Within r²SCAN, an extra He atom in amorphous Ta36Si14N50 (mean over cells, most stable site half filled in equilibrium with ideal He gas) (remark: not checked against measurements; a cell of the glass isn't fully settled; the glass itself settled at a site, which makes this unsure; a most stable site has a host atom moved to another place, and a lower one may have been missed; a learned potential made the glass) is found to have a log₁₀(p/bar) of the gas at 25 °C of 18.1, a log₁₀(p/bar) of the gas at 100 °C of 15.7 and a log₁₀(p/bar) of the gas at 400 °C of 11.3.
Within PBEsol on rescaled r²SCAN geometries, an extra F atom in amorphous Ta50C25N25 (mean over cells, most stable site half filled in equilibrium with ideal F2 gas) (remark: not checked against measurements; a site's energy may be too low, if the glass itself settled; a most stable site has a host atom moved to another place, and a lower one may have been missed; the glass itself settled at a site, which makes this unsure; a learned potential made the glass) is found to have a log₁₀(p/bar) of the gas at 25 °C of -111.9, a log₁₀(p/bar) of the gas at 100 °C of -87.7 and a log₁₀(p/bar) of the gas at 400 °C of -44.9.